First-principles data

PET-OMAD-S (machine-learned potential) run on tetragonal In1 Ta3 [P4/mmm, #123] finished: volume = 18 Å³/atom
DFT (PBEsol) run on monoclinic Bi1 In1 S2 [C2/m, #12] finished: volume = 25 Å³/atom
DFT (PBEsol) run on tetragonal Pd1 Ta1 [P4/mmm, #123] finished: volume = 16 Å³/atom
DFT (PBEsol) run on orthorhombic Ge5 Ni2 Pt6 Si3 Sr4 [Fmm2, #42] finished: volume = 18 Å³/atom
rev-vdW-DF2 run on rhombohedral Mo4 S1 Se7 [R3m, #160] finished: volume = 20 Å³/atom
DFT (PBEsol) run on CoAlGe [P4/nmm] finished: volume = 14 Å³/atom
DFT (PBEsol) run on ScAsSe [Pnma] finished: volume = 19 Å³/atom
SevenNet-0 (machine-learned potential) run on monoclinic Al1 Ga1 P2 [Cm, #8] finished: volume = 21 Å³/atom
SevenNet-l3i5 (machine-learned potential) run on rhombohedral Bi1 Ni1 Sn1 [R-3m, #166] finished: volume = 24 Å³/atom
EAM (force field) run on tetragonal Co1 Ni4 Pd1 [P4/mmm, #123] finished: volume = 12 Å³/atom
MEAM (force field) run on PtCu3 [Pm-3m] finished: volume = 13 Å³/atom
r2SCAN meta-GGA run on monoclinic Al4 As2 Ga1 Sb3 [Cm, #8] finished: volume = 27 Å³/atom